- Hf2N (Pnnm), (010) surface, 5.4 Å film: optB88-vdW work function φ 3.68 eV
- hexagonal BaMgCu2 (No. 194): PET-MAD-S 1.6 (machine-learned potential) (remark: without LO-TO splitting) maximum zone-center phonon frequency (no LO-TO splitting) 285 cm⁻¹
- tetragonal AuZn4Ga (No. 123), substitutional Ge on the Ga site, substitution level 1/4: r2SCAN+D3(BJ) N(E) within ~0.4 eV of EF 0.224 states/eV per atom
- tetragonal WFePd6 (No. 123), substitutional Cu on the Fe site, substitution level 1/4: HSEsol M_tot per cell 14.01 Bohr magnetons, largest atomic spin magnetic moment 3.910 Bohr magnetons
- ScCoTiSi2 (C2/m), neutral Sc-on-Ti antisite, 30-atom cell, from the pure elements: AM05 (remark: doubtful: it includes the strain energy of another functional's geometry) formation energy -0.16 eV
- Ti6CoS2 (P31m), neutral Ti vacancy (12-fold site), 27-atom cell: PBEsol+DMFT largest persistent d-electron local moment in the paramagnet 0.189 Bohr magnetons, maximum equal-time d-shell moment 1.647 Bohr magnetons
- cubic IrAsSe (No. 198): PBEsol median energy of optical excitations 3.716 eV
- Sn2S3Te, neutral vacancy on the Te sublattice in a sheet, 36-site supercell, all Δμ = 0 relative to the elemental phases: LDA (remark: doubtful: it includes the strain energy of another functional's geometry) formation energy 1.05 eV